Calculated properties

Formula & Symmetry & Method & Result \\
\hline
yttrium sodium sulfide YNaS2 & P2/m & r2SCAN & maximum phonon frequency at Γ (simulation cell) 297.2 cm⁻¹ \\
Al2Be2N3P3Si2 & P1 & r2SCAN & maximum phonon frequency at Γ (simulation cell) 731.3 cm⁻¹; enthalpy of mixing ΔH_mix from the Cc end members BeAlSiN3 and BeAlSiP3 281.0 meV/atom \\
BrCl3K2Pd & Amm2 & LC-ωPBE+SOC & maximum phonon frequency at Γ (simulation cell) 343.4 cm⁻¹ \\
CsGeHgRbSe4 & I-4 & PET-OMAD-S (machine-learned potential) & maximum phonon frequency at Γ (simulation cell) 258.3 cm⁻¹ \\
Cu2SiSe3 & Imm2 & PET-OMat-S (machine-learned potential) & maximum phonon frequency at Γ (simulation cell) 409.5 cm⁻¹ \\
scandium gallium tungsten oxide ScGaWO6 & P-31c & PET-OMat-S (machine-learned potential) & maximum phonon frequency at Γ (simulation cell) 768.1 cm⁻¹ \\
AsLa4Pt4Sb3 & Imm2 & PBEsol & maximum phonon frequency at Γ (simulation cell) 209.5 cm⁻¹ \\
zirconium titanium sulfide ZrTiS6 & Pm & vdW-DF3-opt1 & maximum phonon frequency at Γ (simulation cell) 536.1 cm⁻¹ \\
AgAsGa2Te2 & I-4m2 & HSE06 & maximum phonon frequency at Γ (simulation cell) 252.4 cm⁻¹ \\
S2Sc2Se2Sr & Cccm & PET-OMAD-S (machine-learned potential) & maximum phonon frequency at Γ (simulation cell) 374.2 cm⁻¹ \\
barium gallium silicide BaGaSi & P-6m2 & PET-OMAD-S (machine-learned potential) & maximum phonon frequency at Γ (simulation cell) 339.1 cm⁻¹ \\
AlGaInP2Sb & Cm & r2SCAN & maximum phonon frequency at Γ (simulation cell) 416.1 cm⁻¹; enthalpy of mixing ΔH_mix from the Cm end members InGa2P2Sb and InAl2P2Sb 11.24 meV/atom \\
As5SbSn2 & Fmm2 & PET-MAD-S 1.6 (machine-learned potential) & maximum phonon frequency at Γ (simulation cell) 205.8 cm⁻¹ \\
CdSSeZn & Cm & Stillinger-Weber (force field) & maximum phonon frequency at Γ (simulation cell) 428.3 cm⁻¹; enthalpy of mixing ΔH_mix from the Cm end members Cd2SSe and Zn2SSe 15.90 meV/atom \\
zinc magnesium oxide ZnMgO2 & Pmmn & r2SCAN & maximum phonon frequency at Γ (simulation cell) 547.5 cm⁻¹ \\
Au2Br3Cl2Cs3 & I4/mmm & PBEsol & maximum phonon frequency at Γ (simulation cell) 177.7 cm⁻¹ \\